Computed values

* O vacancy with 2 N in place of 2 O beside it near the interface of orthorhombic Hf0.5Zr0.5O2(100) on amorphous SiO2, orthorhombic Hf$_{0.5}$Zr$_{0.5}$O$_{2}$ side, distance to interface 1 = 0.7 Å: HSE (remark: one site in one model; a metastable level; involves a charge at which two N have bonded as N2 or its anion; the defect moves or rebonds away from this site; includes a wider rearrangement of the stack; this method missed its lab check) transition level above valence band of orthorhombic Hf0.5Zr0.5O2 (+5/+4) 1.35 eV, transition level above valence band of orthorhombic Hf0.5Zr0.5O2 (+3/+2) 3.50 eV, transition level above valence band of orthorhombic Hf0.5Zr0.5O2 (+2/+1) 4.16 eV